Calculated properties

harmonic transition-state theory on RPBE//rev-vdW-DF2 gives the reaction Si(CH3)(N(C(CH3)(NCH3))(CH3))* → SiN(C(CH3)(NCH3))(CH3)* + CH3* on Ir(111) a log10 of the forward rate coefficient in s⁻¹ at 200 °C of -3.1, a log10 of the forward rate coefficient in s⁻¹ at 300 °C of -0.2, a log10 of the forward rate coefficient in s⁻¹ at 400 °C of 1.8 and a 300 °C reverse rate constant per site at unit coverages, log10(k/s⁻¹) of 2.6.

r²SCAN+rVV10 gives the etch step (*Si)2(*SiH)Si(NH2) + HF(g) → (*Si)(*SiH)SiF(NH2) + *SiH (HF breaking the Si-Si back bond) on Si(100)-2×1 with each dimer capped by one NH$_2$ and one H and all NH$_2$ aligned along one side of the row (1.18 nm² cell) (remark: its k-points omit Γ, so the gap may be too wide) a slab HOMO energy vs. vacuum before the reaction step of -4.53 eV and a lowest unoccupied level of the slab relative to the vacuum level before reaction of -3.02 eV.

HSE06 on r²SCAN geometries predicts that an O atom (bonded to 4 In; 3.12 Å from the defect) at an O vacancy holding two H (charge +2; as one H on metal and a hydroxyl; the missing O was bonded to 1 In and 3 Zn; nearest metals In at 2.0 Å, Zn at 2.1 Å, Zn at 2.3 Å, Zn at 2.8 Å and Zn at 3.1 Å) in amorphous In-Ga-Zn oxide (In:Ga:Zn = 3:1:1) (remark: such values missed their lab check; a learned potential made the glass) has a C_Q(¹⁷O) of -2.65 MHz.

PBEsol on HSE06 geometries gives Cu on Si's site in Si2N2O (space group Cmc21) (charge -2, spin 1/2, about C1 symmetry, nucleus: Cu with 1 O at 1.85 Å and 3 N at 1.89 to 2.02 Å, part of the defect and with the most spin) a N↑ − N↓ in the atom's Voronoi cell of 0.581 electrons.

r²SCAN+rVV10 predicts that perovskite-phase SrHfO$_3$ with Nb occupying 1 of the Hf sites and N occupying 1 of the O sites in 8 formula units (lowest arrangement found, stress-free, space group P1) (remark: not checked against measurements) has an effective coordination number (ECoN) of Hf of 6, a max. Hf displacement from ideal site of 0.05 Å, a mean bond distance around Nb of 2.004 Å, a shortest bond distance involving niobium of 1.849 Å, an effective coordination number (ECoN) of Nb of 5.5 and a max. Nb displacement from ideal site of 0.15 Å.

r²SCAN predicts that the (0001) surface of SiC (silicon carbide) (space group P6$_3$mc, #186) (4H polytype, 20.1 Å slab, relaxed in the 1×1 cell, cut between atomic planes 1.89 Å apart, with Si outermost on one side and C on the other, on the side cut with C outermost, for the Si atom 0.42 Å below the outermost atom) (remark: may depend on the slab's thickness) has an out-of-plane displacement Δz from the bulk site (positive outward) of 0.04 Å, a lateral atomic relaxation from the bulk-truncated position of 0.00 Å, a Bader charge of 2.80 e, a shortest silicon-carbon distance of 1.826 Å and an atomic moment μ$_{at}$ of 0.04 μ_B.

ωB97M-V//r²SCAN+rVV10 gives the reaction Zn(CH3)2(g) + H* → ZnCH3* + CH4(g) (exchange with a surface group; the molecule's C atom bonds to the surface group's H atom, and the rest of the molecule stays on the surface) at a surface P atom on InP(001)-(2×2), H-covered (one H on each dimer, 1.39 nm² cell) (remark: not checked against measurements) an adsorption energy before reaction (negative if bound) of -0.61 eV, a reaction energy after desorption of the gaseous product, relative to the separated reactants of -1.09 eV, a reaction energy to the adsorbed product state, referenced to the separated reactants, before desorption of -1.36 eV and a desorption energy of the gaseous product of 0.27 eV.

r²SCAN+rVV10 gives single V atom on free-standing monolayer 1H-WS$_2$ with a single W vacancy (where it lands, in a periodic sheet of 80 atoms) a highest occupied level relative to vacuum on the atom side of -5.18 eV and an energy of the lowest unoccupied state referenced to the atom-side vacuum level of -4.84 eV.

ωB97X-D3(BJ) gives the gas-phase silylation Al(CH3CH(CH3)O)(CH3)2 + Si2H6 → Al(CH3CH(CH3)O)(SiH3)(CH3) + SiH3CH3 a Δ$_r$S(298 K, 1 bar) of -13.3 J/(mol K) and a ΔZPE_rxn of 4.1 kJ mol⁻¹.

GGA-PBEsol predicts that the Σ21(4-21)[11-2] STGB in fcc Cu (remark: the same calculation in r2SCAN missed its lab check) has a grain boundary energy per unit area of 0.911 J/m^2.

HSE06+rVV10 on r²SCAN+rVV10 geometries predicts that one Hf atom on substrate-free monolayer 1H-MoS$_2$ with a Mo-centred vacancy including three of its first-shell S atoms (cut from the top face) (where it lands from above, in a periodic sheet of 77 atoms) has a highest occupied level relative to vacuum on the atom side of -6.25 eV and an energy of the lowest unoccupied state referenced to the atom-side vacuum level of -5.54 eV.

r²SCAN+rVV10//rev-vdW-DF2 gives the reaction CHOH* → HCO* + H* on Sc/Si-terminated ScSi(010) (axes c < a < b) (remark: not checked against measurements; the program warned about an electronic state) a Δ$_r$E for separately adsorbed species of -1.42 eV.

r²SCAN+rVV10 gives perovskite SrTiO3 with 1 La for Sr and 1 Al for Ti in 4 formula units (lowest arrangement found, (001) film at +3% biaxial strain, space group P1) (remark: not checked against measurements; for one orientation of the dopants) a mean bond distance around Al of 1.945 Å, a shortest bond distance involving aluminum of 1.885 Å, an effective coordination number (ECoN) of Al of 5.8, a max. Al displacement from ideal site of 0.06 Å and a max. O displacement from ideal site of 0.24 Å.

r²SCAN-D4//ωB97X-D3(BJ) predicts that the gas-phase dissociation SeCl(SMe) → SeCl + SMe (remark: not checked against measurements) has a dissociation energy at 0 K of 2.46 eV.

optB88-vdW//rev-vdW-DF2 gives Al(CH$_3$)$_3$Cl on the mixed aluminum/nickel-terminated NiAl (110) surface (remark: the same calculation in rev-vdW-DF2 missed its lab check) a formation energy ΔE$_f$ with respect to solid aluminum and gaseous CH$_4$, HCl and H$_2$ of -0.06 eV.

transition-state theory on optB88-vdW//r²SCAN+rVV10 gives Mo(CO)6 adsorbed on TiN(111) surface with 1 ML of F at the lattice positions of the next N layer (0.93 nm² cell, gas at 10 Pa) (remark: not checked against measurements) a log10 of the fractional coverage of physisorbed or chemisorbed intact molecules in equilibrium with the gas at 250 °C, not counting reactions of -8.8.